crystal  space group  system  functional  remark  result  lab value
SnGeS2Te2  #6  -  PBE+D3  doubtful: this method may have relaxed the cell to another structure than the given one  volume per atom 27.9 Å3/atom  -
tetragonal AGS  -  under 2 GPa  BLYP  -  calculated smallest direct gap 0.829 eV  AgGaS2 (I-42d) at ambient pressure: band gap = 2.56 eV